First-principles data

Crystal, Symmetry, System, Method, Remark, Result, experiment
zinc-blende CoN, -, -, BEEF-vdW, -, density of states N(E) averaged over approximately EF ± 0.2 eV 0.764 states/eV per atom; average band velocity magnitude at EF 4.797 10⁵ m/s, -
La2NCl, "R-3m, #166", -, AM05, -, density of states N(E) averaged over approximately EF ± 0.2 eV 0.299 states/eV per atom; average band velocity magnitude at EF 3.972 10⁵ m/s, -
RhAl3, "P63/mmc, #194", -, GGA-PBEsol, -, density of states N(E) averaged over approximately EF ± 0.2 eV 0.211 states/eV per atom; polycrystalline shear modulus in the Voigt-Reuss-Hill approximation 56.21 GPa; Hill Young's modulus EH 149.2 GPa; stiffness matrix element C11 234.4 GPa; stiffness matrix element C12 163.2 GPa; stiffness matrix element C13 48.14 GPa, -
Zr3O, "R-3c, #167", -, LDA, -, density of states N(E) averaged over approximately EF ± 0.2 eV 0.449 states/eV per atom, -
NbTi3Si4, Pmm2, -, r²SCAN, -, density of states N(E) averaged over approximately EF ± 0.2 eV 0.437 states/eV per atom, -
Mg8In, "I4/mmm, #139", -, mBEEF, -, density of states N(E) averaged over approximately EF ± 0.2 eV 0.383 states/eV per atom, -
NiB, I41/amd, -, r²SCAN, -, density of states N(E) averaged over approximately EF ± 0.2 eV 0.552 states/eV per atom; energy relative to the Cmcm phase 18.06 meV per atom, -
Ta2Mo2C3, "R3m, #160", -, r²SCAN, -, density of states N(E) averaged over approximately EF ± 0.2 eV 0.446 states/eV per atom, -
SrPt3Tl2, P6/mmm, -, rSCAN, -, density of states N(E) averaged over approximately EF ± 0.2 eV 0.271 states/eV per atom, -
V4N3, "I4/mmm, #139", -, r2SCAN+SOC, -, density of states N(E) averaged over approximately EF ± 0.2 eV 0.577 states/eV per atom, -
TaTiZnGa, "I-4m2, #119", in the ZrTiZnGa lattice, HSE, -, density of states N(E) averaged over approximately EF ± 0.2 eV 0.505 states/eV per atom; average band velocity magnitude at EF 4.938 10⁵ m/s, -
MgPt2, P-62m, -, rev-vdW-DF2, -, density of states N(E) averaged over approximately EF ± 0.2 eV 0.454 states/eV per atom, -
TiZr2Al, "I4/mmm, #139", in the ScZr2Al lattice, GGA-PBEsol, -, "density of states N(E) averaged over approximately EF ± 0.2 eV 1.040 states/eV per atom; average band velocity magnitude at EF 2.730 10⁵ m/s; isotropically averaged Drude plasma energy 3.682 eV; ħω_p,ab 4.119 eV; Drude plasma frequency for light polarized along c 2.595 eV; (ρλ)_avg over directions 12.69 10⁻¹⁶ Ω m²", -
Mg3Zr2, "R-3m, #166", -, r²SCAN, -, density of states N(E) averaged over approximately EF ± 0.2 eV 0.652 states/eV per atom, -
L12 MnNi3, "Pm-3m, #221", "+1.6% biaxial strain parallel to (001), zero out-of-plane strain", LDA, -, density of states N(E) averaged over approximately EF ± 0.2 eV 1.326 states/eV per atom; average band velocity magnitude at EF 2.127 10⁵ m/s; spin polarization around the Fermi energy 14.34 %; largest atomic spin magnetic moment 2.989 μB, "unstrained MnNi3 (Pm-3m): ordered moment 3.15 μB (for Mn, atomically ordered alloy, approximate value)"
TiPt5, Cmmm, -, HISS, -, density of states N(E) averaged over approximately EF ± 0.2 eV 0.552 states/eV per atom, -
delta′-Ti2N, -, -, SOGGA11, -, density of states N(E) averaged over approximately EF ± 0.2 eV 0.432 states/eV per atom, -
YNiCuSi2, "I-4m2, #119", -, TM, -, density of states N(E) averaged over approximately EF ± 0.2 eV 0.383 states/eV per atom, -
TiNi4Ga, "Cmmm, #65", -, GGA-PBEsol, -, density of states N(E) averaged over approximately EF ± 0.2 eV 0.796 states/eV per atom; polycrystalline shear modulus in the Voigt-Reuss-Hill approximation 85.63 GPa; Hill Young's modulus EH 223.3 GPa; isotropically averaged Drude plasma energy 4.304 eV; (ρλ)_avg over directions 9.290 10⁻¹⁶ Ω m²; Hill-averaged Poisson ratio 0.304, -
SrAg2GaGe, Imm2, -, AM05, -, density of states N(E) averaged over approximately EF ± 0.2 eV 0.386 states/eV per atom, -
Ti4GaSiN2, P-6m2, -, HSE, -, density of states N(E) averaged over approximately EF ± 0.2 eV 0.373 states/eV per atom, -
MoP4, "C2/c, #15", -, r²SCAN, -, density of states N(E) averaged over approximately EF ± 0.2 eV 0.065 states/eV per atom, -
WCo3Al2, "P4/mmm, #123", biaxially strained by +1.5% in the (001) plane, MS-PBEl, -, density of states N(E) averaged over approximately EF ± 0.2 eV 0.432 states/eV per atom; total energy per atom referenced to zero strain 6.817 meV per atom; average in-plane stress (σxx + σyy)/2 (tensile > 0) 6.127 GPa, -
La2AuSi3, "P-6m2, #187", -, MS1, -, density of states N(E) averaged over approximately EF ± 0.2 eV 0.495 states/eV per atom, -
Zn3Si, "Cmmm, #65", -, LDA, -, density of states N(E) averaged over approximately EF ± 0.2 eV 0.270 states/eV per atom; average band velocity magnitude at EF 13.47 10⁵ m/s, -
Sc2SnSe, "R-3m, #166", -, GGA-PBEsol, -, "density of states N(E) averaged over approximately EF ± 0.2 eV 0.705 states/eV per atom; average band velocity magnitude at EF 3.146 10⁵ m/s; isotropically averaged Drude plasma energy 3.237 eV; ħω_p,ab 3.526 eV; Drude plasma frequency for light polarized along c 2.564 eV; (ρλ)_avg over directions 17.84 10⁻¹⁶ Ω m²", -
Zr2SiAsTe2, "P-4m2, #115", biaxially strained by +2.25% in the (001) plane, LDA, doubtful: it relaxed to a cell whose proportions differ from the given one's by over 8%, density of states N(E) averaged over approximately EF ± 0.2 eV 0.269 states/eV per atom; total energy per atom referenced to zero strain 5.767 meV per atom; average in-plane stress (σxx + σyy)/2 (tensile > 0) -0.776 GPa, -
Ti3Ge, Pm-3m, -, r2SCAN+SOC, -, density of states N(E) averaged over approximately EF ± 0.2 eV 1.030 states/eV per atom, -
RuPdNi2, P4/mmm, on the lattice of MnPdNi2, HSE, doubtful: it relaxed to a cell whose proportions differ from the given one's by over 8%, density of states N(E) averaged over approximately EF ± 0.2 eV 0.551 states/eV per atom; spin polarization around the Fermi energy -47.32 %; largest atomic spin magnetic moment 2.426 μB, -
Zr3N2, "R-3m, #166", "under uniaxial strain of +2.4% in the [1-100] direction, other dimensions fixed", HSEsol, -, density of states N(E) averaged over approximately EF ± 0.2 eV 0.312 states/eV per atom; total energy per atom referenced to zero strain 10.22 meV per atom; tension-positive uniaxial stress 9.355 GPa, -
Cd4SnSe3Te2, "R3m, #160", -, GGA-PBEsol, -, density of states N(E) averaged over approximately EF ± 0.2 eV 0.195 states/eV per atom, -
ZrNbSn2Sb2, P4mm, -, r²SCAN, -, density of states N(E) averaged over approximately EF ± 0.2 eV 0.300 states/eV per atom, -